Computed values

| Compound | Case | Method | Remark | Result |
|---|---|---|---|---|
| Ru (0001) on top of BaO-ended BaSnO<sub>3</sub> (001) | - | r2SCAN+rVV10 with HSE06 band edges | - | Φ<sub>Bn</sub> -0.28 eV |
| Zr substituting for Ti at the C54-TiSi<sub>2</sub>(311)/Si(111) interface | 1.3×10¹⁴ per cm² | HSE06 | an idealized interface; the same calculation in r2SCAN failed its lab check | electron Schottky barrier height 0.42 eV; p-type Schottky barrier height 0.73 eV |
| amorphous Ta<sub>0.9</sub>Nb<sub>0.1</sub>O<sub>2.5</sub>/Si interface | - | r2SCAN with hybrid band edges | a learned potential made the glass; this method failed its lab check | conduction-band offset ΔE<sub>c</sub> (Ta<sub>0.9</sub>Nb<sub>0.1</sub>O<sub>2.5</sub> relative to Si) 0.449 eV; valence-band offset ΔE<sub>v</sub> (hole barrier) 3.884 eV |
| amorphous Al<sub>0.7</sub>Ba<sub>0.3</sub>O<sub>1.35</sub>/4H-SiC interface | - | r2SCAN with hybrid band edges | a learned potential made the glass; this method failed a lab check: barrier for electrons | conduction-band offset ΔE<sub>c</sub> (Al<sub>0.7</sub>Ba<sub>0.3</sub>O<sub>1.35</sub> relative to 4H-SiC) 1.211 eV |